Sr₂SF₂ (P3̄m1) by DFT (r2SCAN) => mean electron mass 0.53 electron masses